Ti₂HfCN₂ [P3̄m1], point defect Zr_Hf, 25% Zr; HSE03; density of states within about 0.4 eV of the Fermi level: 0.279 states/eV per atom
Ta₂S (tantalum sulfide) [P4/nmm], freestanding sheet, 1 layer; LDA; calculated band gap: 0.00 eV
Hf₂VSnSe₈ (hafnium vanadium tin selenide) [P2/m], freestanding sheet, 2 layers; GAM (remark: not the ground state); net moment: 0.00 μB/atom
RbCaSb (rubidium calcium antimonide), (100) surface slab, about 11 Å thick; PBEsol; electron affinity: 2.22 eV
La2Cu4GeSb3 [P-4m2]; r2SCAN+SOC; density of states within about 0.4 eV of the Fermi level: 0.195 states/eV per atom
AlP3 [R-3m], (10-11) surface, 10.2 Å film; PBEsol; electron affinity: 4.06 eV
SrOsO₃ (strontium osmium oxide) [C2/m], (001)-oriented surface, 4.1 Å film; LDA; electron affinity: 3.93 eV
CrIr₃ intermetallic [P6₃/mmc]; PBEsol; net moment: 0.10 μB/atom